Simulation summary

When the (001) facet of V-Cr compound VCr3 [Cmcm] (d_slab = 4.0 Å) is calculated with optPBE-vdW (remark: doubtful: it includes the strain energy of another functional's geometry), the surface energy is 3.16 J/m2. When the (010) facet of Sc4BBrCl4 [C2/m] (d_slab = 3.6 Å) is calculated with vdW-DF3-opt2 (remark: doubtful: it includes the strain energy of another functional's geometry), the surface energy is 0.89 J/m2. We ran DFT (LDA) on the (001) facet of Zr-Ir-Sn compound ZrIr4Sn6 [I-42m] (d_slab = 4.8 Å) (remark: doubtful: it includes the strain energy of another functional's geometry) and found that its surface energy is 1.50 J/m2. We ran DFT (LDA) on the (11-20) surface of SrLaCu2Sb2 [P-3m1] (4.4 Å film) (remark: doubtful: it includes the strain energy of another functional's geometry) and found that its surface energy is 1.06 J/m2. We ran DFT-PBEsol on the (110) facet of L10 CoNi [P4/mmm] (d_slab = 5.1 Å) and found that its surface energy is 2.84 J/m2. We ran DFT-PBEsol on the (11-20) facet of Hf-Pd-Ni-Al compound HfPdNiAl [P-6m2] (d_slab = 6.2 Å) and found that its surface energy is 2.11 J/m2. We ran hybrid DFT (HSE06) on the (010) surface of CsHO [Pnma] (8.6 Å film) and found that its surface energy is 0.24 J/m2. We ran DFT (r2SCAN) on the (010) surface of WHg2TlF6 [Immm] (7.8 Å film) and found that its surface energy is 0.09 J/m2. When the (110) facet of Sc2Pd2Ge3 (scandium palladium germanide) [Cmcm] (d_slab = 7.8 Å) is calculated with PET-MAD-S 1.6 (machine-learned potential), the surface energy is 1.38 J/m2. When the (111) surface of Cs2PoI6 [Fm-3m] (20.3 Å film) is calculated with DFT (LDA) (remark: doubtful: it includes the strain energy of another functional's geometry), the surface energy is 0.08 J/m2. We ran MACE-MPA-0 (machine-learned potential) on the (11-20) surface of LaSnSbO6 [P312] (10.7 Å film) and found that its surface energy is 1.17 J/m2. When the (11-20) facet of La-Pt-Pd-In compound LaPtPdIn [P-6m2] (d_slab = 9.2 Å) is calculated with DFT (r2SCAN), the surface energy is 1.11 J/m2.